Simulation summary

At the RPBE//r2SCAN+rVV10 level, the ligand transfer O* + GeF4 → O-GeF3* + F*, which hands F to a top Mg atom (originally bonded to 5 O) on MgO(100) at zero adsorbate coverage (surface unit cell of 1.41 nm²) (remark: not checked against measurements) shows a pre-reaction adsorption energy, negative for a bound state of -1.13 eV and an energy change from the separated reactants to the product of 0.49 eV.
At the PBEsol (partly with r2SCAN force constants) + T-matrix and Boltzmann transport level, a vacancy on O's site in rutile GeO2 (P42/mnm) (neutral, 1e20 defects/cm³) (remark: the same calculation in r2SCAN missed its lab check; a lower structure may have been missed; this charge state may not be the stable one) shows an average phonon-defect scattering rate at 1.5 THz of 2.3 ns⁻¹, an average phonon-defect scattering rate at 2 THz of 11 ns⁻¹, an average phonon-defect scattering rate at 3 THz of 180 ns⁻¹, an average phonon-defect scattering rate at 4 THz of 77 ns⁻¹, an average phonon-defect scattering rate at 6 THz of 63 ns⁻¹ and an average phonon-defect scattering rate at 8 THz of 80 ns⁻¹.
According to r2SCAN meta-GGA, Moᵢ in rutile O₂Ti (remark: the spin is unsure; a lower state may be missing) has an unpaired-electron count n_unp at a net charge of +2 of 2, an unpaired-electron count n_unp at a net charge of +1 of 1, an unpaired-electron count n_unp at a net charge of 0 of 0.0, a local magnetic moment on the Mo atom in charge state +2, within its PAW sphere of 1.43 μ_B and a local magnetic moment on the Mo atom in charge state +1, within its PAW sphere of 0.87 μ_B.
At the harmonic transition-state theory on rev-vdW-DF2 level, the reaction HCOOH* → COOH* + H* on Ru(0001) precovered with 1.3 cod per nm² (1.59 nm² cell, cod: 1,5-cyclooctadiene) (remark: this method missed its lab check on clean surfaces' barriers) shows a lg(k_fwd/s⁻¹) at 200 °C of 11.1, a lg(k_fwd/s⁻¹) at 300 °C of 11.3, a lg(k_fwd/s⁻¹) at 400 °C of 11.5 and a log10 of the reverse rate coefficient in s⁻¹ per surface site at 300 °C, for unit coverages of the reacting species of 2.4.
At the HSE06 on r2SCAN geometries level, a Ga atom (bonded to 4 O; 2.25 Å from the defect) at interstitial H (charge +1; as a hydroxyl; nearest metals Ga at 2.2 Å, Zn at 2.4 Å, Ga at 2.7 Å, In at 2.8 Å and In at 2.9 Å) in amorphous In-Ga-Zn-O (In:Ga:Zn = 1:4:1) (remark: such values missed their lab check; a learned potential made the glass) shows a C_Q(⁷¹Ga) of 12.8 MHz.
According to HSE06+rVV10 on r2SCAN+rVV10 geometries, Cs single atom on defective free-standing 1H-WS₂ monolayer with a four-atom vacancy (1 W + 3 neighbouring S) cut from the upper side (adsorbed from above, 77-atom sheet supercell) has a highest occupied molecular orbital (HOMO) energy with respect to the vacuum on the atom's side of the sheet of -4.60 eV and a lowest unoccupied level relative to vacuum on the atom side of -3.88 eV.
At the r2SCAN meta-GGA level, a Hᵢ-C(Si) pair in quartz (O₂Si) (P3₂21) (spin magnetic moments of 0 and 1 μB in charge states +1 and 0, respectively, metastable in charge state +1) (remark: it has rearranged away from the named sites; one charge is never the lowest (negative U); such energies were too low in their lab check) shows a vertical emission energy for radiative electron capture at charge state +1 of 0.60 eV, a vertical photoionization energy for electron emission from charge state 0 of 5.27 eV, a vertical optical emission energy, defect to valence band, charge 0 before capture of 1.34 eV and a vertical excitation energy from the VBM to the defect level, initial charge state +1 of 6.01 eV.
At the r2SCAN+rVV10 level, the etch step (*N)2SiF2 + PF3(g) → (*N)SiF3 + *N(PF2) (PF3 breaking the Si-N back bond; once the site has reacted with 1 HF; the site also has a dative bond to *NH2) on β-Si3N4(0001) with 6.0 NH2 and 6.0 NH per nm² (1.50 nm² cell) (remark: not checked against measurements; other bonds change too) shows an E_rxn (product minus isolated reactants) of 0.84 eV and a ΔE_r for the best of the sites examined (separated reactants to product) of 0.21 eV.